First-principles data

compound; space group; method; result
SrY₂Si₃O₁₀; P-1, triclinic; DFT (r2SCAN); "1D u_rms(Sr) at 298 K 0.087 Å; 1D u_rms(Y) at 298 K 0.072 Å; 1D u_rms(Si) at 298 K 0.067 Å; 1D u_rms(O) at 298 K 0.090 Å"
Ca₅Sb₃F; I4/mcm, tetragonal; r²SCAN+rVV10; "1D u_rms(Ca) at 298 K 0.113 Å; 1D u_rms(Sb) at 298 K 0.099 Å; 1D u_rms(F) at 298 K 0.104 Å"
Y3Ga5O12; Ia-3d; DFT (r2SCAN); "1D u_rms(Y) at 298 K 0.063 Å; 1D u_rms(Ga) at 298 K 0.061 Å; 1D u_rms(O) at 298 K 0.071 Å"
Ba₆SeS₅; C2/m, monoclinic; r²SCAN+rVV10; "1D u_rms(Ba) at 298 K 0.101 Å; 1D u_rms(Se) at 298 K 0.104 Å; 1D u_rms(S) at 298 K 0.107 Å"
Y₂Pt₂O₇; Fd-3m, cubic; DFT (r2SCAN); "1D u_rms(Y) at 298 K 0.065 Å; 1D u_rms(Pt) at 298 K 0.046 Å; 1D u_rms(O) at 298 K 0.067 Å"
YCrTeO₆; P-31c, trigonal; r²SCAN+U; "1D u_rms(Y) at 298 K 0.067 Å; 1D u_rms(Cr) at 298 K 0.059 Å; 1D u_rms(Te) at 298 K 0.054 Å; 1D u_rms(O) at 298 K 0.075 Å"
CdCrF₆; R-3, rhombohedral; r²SCAN+U; "1D u_rms(Cd) at 298 K 0.144 Å; 1D u_rms(Cr) at 298 K 0.126 Å; 1D u_rms(F) at 298 K 0.162 Å"
Na₃InCl₆; P-31c, trigonal; r²SCAN+rVV10; "1D u_rms(Na) at 298 K 0.167 Å; 1D u_rms(In) at 298 K 0.137 Å; 1D u_rms(Cl) at 298 K 0.162 Å"
Cs₃CdCl₅; I4/mcm, tetragonal; r²SCAN+rVV10; "1D u_rms(Cs) at 298 K 0.172 Å; 1D u_rms(Cd) at 298 K 0.162 Å; 1D u_rms(Cl) at 298 K 0.194 Å"
PbIBr; Pnma; r²SCAN+rVV10; "1D u_rms(Pb) at 298 K 0.168 Å; 1D u_rms(I) at 298 K 0.142 Å; 1D u_rms(Br) at 298 K 0.137 Å"
Na₂CaP₂O₇; P-1, triclinic; DFT (r2SCAN); "1D u_rms(Na) at 298 K 0.136 Å; 1D u_rms(Ca) at 298 K 0.094 Å; 1D u_rms(P) at 298 K 0.087 Å; 1D u_rms(O) at 298 K 0.116 Å"
MgHfO₃; R-3, rhombohedral; DFT (r2SCAN); "1D u_rms(Mg) at 298 K 0.074 Å; 1D u_rms(Hf) at 298 K 0.059 Å; 1D u_rms(O) at 298 K 0.072 Å"